First-principles data

| Compound | Space group | System | Method | Remark | Result |
|---|---|---|---|---|---|
| orthorhombic NiMgO2 | Pmmm, No. 47 | iron dopant on a nickel site (FeNi), substituted fraction x = 1/8 | SOGGA11 | doubtful: the moment doesn't fit the electron count, so bands are partly filled on this k-mesh | net spin moment of the cell 2.216 μB; largest spin moment on one atom 3.377 μB |
| half-Heusler RhHfAs | - | neutral hafnium-site vacancy (VHf), 24-atom cell, chemical potentials of the pure elements | r2SCAN+rVV10 | doubtful: it includes the strain energy of another functional's geometry | defect formation energy 4.82 eV |
| In4S2Se3Te | Pm | - | r2SCAN+D4 | - | volume 26.9 Å³/atom |
| tetragonal Pd4YP2 | P4_2/mnm, No. 136 | neutral palladium-site vacancy (VPd), cell size N_atoms = 28 | GGA-PBEsol | - | density of states within about 0.4 eV of the Fermi level 0.577 states/eV per atom |
| cubic GaCrTa6 | Pm-3, No. 200 | - | HSE06 hybrid DFT | - | energy of formation -0.05 eV/atom |
| YGa3 | Pm-3m | (111) surface, 12.2 Å film | DFT-LDA | - | work function 3.88 eV |
| orthorhombic Rh3NiV4 | Amm2, No. 38 | - | r2SCAN meta-GGA | - | density 9.071 g/cm³; mean distance to the nearest neighbour 2.469 Å; mean distance from Rh to its 13 nearest neighbours 2.698 Å; mean distance from Ni to its 13 nearest neighbours 2.688 Å |
| tetragonal ZnK3F6 | I4/m, No. 87 | cesium dopant on a potassium site (CsK) (8-fold site), substituted fraction x = 1/9 | r2SCAN+D3(BJ)-ATM+SOC | - | density of states within about 0.4 eV of the Fermi level 0.569 states/eV per atom |
| orthorhombic Ag3Cu3Sc4 | Amm2, No. 38 | - | r2SCAN meta-GGA | - | mean distance from Cu to its 14 nearest neighbours 3.007 Å |
| tetragonal CuCa4 | P-42_1c, No. 114 | - | GGA-PBEsol | - | bulk modulus 23 GPa |
| monoclinic ordered GaP0.5As0.25Sb0.25 | Pm, No. 6 | neutral gallium-site vacancy (VGa) (next to 2 As, 1 P and 1 Sb), cell size N_atoms = 32 | r2SCAN meta-GGA | - | mean outward shift of the defect site's first shell of neighbours -0.265 Å; largest shift of a host atom 0.767 Å |
| tetragonal AgMgBaGe2 (100) surface | I-4m2, No. 119 | 6.8 Å thick film | r2SCAN+SOC | - | density of states within about 0.2 eV of the Fermi level 0.452 states/eV per atom |
| cubic Mo5V3 | Im-3m, No. 229 | neutral molybdenum-site vacancy (v(Mo)) (next to 8 Mo), 32-atom cell, Mo-rich growth conditions | PET-OMAD-S (machine-learned potential) | doubtful: the cell, or its vacuum, may be too small for this result | defect formation energy 3.63 eV |
| tetragonal TiMgLi2O4 (100) surface | I-4m2, No. 119 | 10.1 Å thick film | HSE06 hybrid DFT | - | ionization energy 6.63 eV |
| orthorhombic WTaSe4 | Pmma, No. 51 | two-dimensional crystal, 2-layer slab | DFT-LDA | - | work function 5.72 eV |
| TiRhPdGa | I-4m2 | Pb substituting for Ga, 1 in 8 | GGA-PBEsol | - | density of states within about 0.4 eV of the Fermi level 0.587 states/eV per atom |